{"compound": "MgNi2Si2", "space_group": "I4/mmm", "method": "LDA", "density of states within about 0.2 eV of the Fermi level [states/eV per atom]": 0.471}